{"formula": "MnAlBSnO₆", "sg": "No. 146", "xc": "DFT (PBEsol)", "density [g/cc]": 4.951, "mean nearest-neighbour (NN) spacing [Å]": 1.679, "a-axis lattice constant [Å]": 4.926, "lattice constant c [Å]": 14.72, "Mn-site bond length averaged over the 6 nearest neighbours [Å]": 2.167}